Calculations on the etch step F(g) → F (on its neighbour Si), with the surface's Si-Si parted (the first reaction of F• near the Ge-Si back bond of (*Ge)(*Si)(*SiF)GeF) on Si0.5Ge0.5(100)-(2×1), with one F on each dimer atom (near the site: one Si atom starts bonded to Si at 2.34, Si at 2.37, Si at 2.37, Ge at 2.40 Å, 1.22 nm² cell) with rev-vdW-DF2//r²SCAN+rVV10 (remark: not checked against measurements; one random arrangement of the alloy) yield a reaction energy relative to the separated reactants of -3.57 eV.
Calculations on the reaction MoCl* → Mo* + Cl* on Si-terminated Mo3Si(110) precovered with 5.9 O per nm² (1.35 nm² cell) with rev-vdW-DF2 (remark: this method puts whole depositions too far uphill; the layer rearranges into a higher form than its reference, and a lower one may exist) yield an energy of reaction with all species adsorbed separately of 0.72 eV.
With optB88-vdW//rev-vdW-DF2, we obtain for decomposition of adsorbed Rh(CH<sub>2</sub>CHCH<sub>2</sub>)(CO) to adsorbed Rh(CO) and adsorbed CH<sub>2</sub>CHCH<sub>2</sub> on the Rh(100) surface (remark: this method puts whole depositions too far uphill) an energy of reaction with all species adsorbed separately of 0.01 eV.
With rev-vdW-DF2, we obtain for the reaction Al(N(CH3)2)2Br* → Al(N(CH3)2)Br* + N(CH3)2* on Al-terminated D023-ZrAl3(110) (remark: this method puts whole depositions too far uphill) an energy of reaction with all species adsorbed separately of -0.34 eV.